Simulation summary

We ran r2SCAN+rVV10 on CsScS2 in R-3m and found that its electron mass m* in the basal (ab) plane is 0.50 m_e and its electron effective mass along c is 0.66 m_e.
We ran r2SCAN+rVV10 on C3H12CuN2O9S in P-1 and found that its electron effective mass at 5° from [1−10] is 41 m_e.